First-principles data

Calculations on Ba on In's site in bixbyite In2O3 in Ia-3 (S6-symmetric In site, charge -1, no free-carrier scattering, 1e20 defects/cm³) with PBEsol (partly with r²SCAN force constants) + T-matrix and Boltzmann transport (remark: the same calculation in r2SCAN missed its lab check on dopants that give free carriers; the defect's scattering is probably a little low; rough, as an atom is too loosely held to be harmonic) yield a LTC at 300 K with the defect modelled solely by changes in interatomic force constants of 9.76 W/m·K.
Calculations on Ir migration by the vacancy mechanism in RuAl in Pm-3m (on Al's site, paired with a vacancy of Al) with r²SCAN (remark: this method missed its lab check; an upper bound; the vacancy wasn't relaxed in its final electronic state) yield an activation energy of diffusion at a fixed vacancy concentration of 3.21 eV.